DFT results

[r²SCAN+rVV10] ordered PtTe0.5Se1.5 in C2/m, No. 12: nearest neighbours (Pt–Se) = 2.52 Å, nearest neighbours (Pt–Te) = 2.62 Å
[HSE06 hybrid DFT] Cu3PSe2S2 in Pmn21, No. 31, Cu self-interstitial: transition level above valence band (+1/-1) = 1.06 eV, transition level below conduction band (+1/-1) = 0.51 eV